Computed values

Compound & System & Functional & Si-F Wiberg bond order (forming bond) \\
\hline
first transition state in the aqueous cleavage of the Si-O bond of Si(OH)3-OAl(OH)3⁻ (a cluster model of a silicate of Al) by HF with H3O⁺ & 3 further explicit waters, etchant at 1 mol/L, its parts already together, associative path; at this point: Si-F forms & ωB97M-V/SMD//B3LYP-D4 & 0.28 \\